Calculated properties

According to hybrid DFT (HSE06), V_Si near the interface of 4H-SiC with SiO₂ on both polar c-plane faces (SiO₂/4H-SiC(0001) (Si face) interface 1, site in the 4H-SiC 5.8 Å from the interface, 4 C neighbours) (remark: one site in one model; a metastable level; this method missed its lab check) has a vertical -1 → -2 trap level referenced to the VBM of 4H-SiC of 2.74 eV, an E(q = -2, geometry of q = -1) − E(q = -2, relaxed geometry) of 0.42 eV, a vertical -2 → -1 trap level referenced to the VBM of 4H-SiC of 1.98 eV, an E(q = -1, geometry of q = -2) − E(q = -1, relaxed geometry) of 0.35 eV and a mass-weighted atomic displacement on charge capture or emission, ΔQ (-1/-2) of 1.0 amu^½ Å.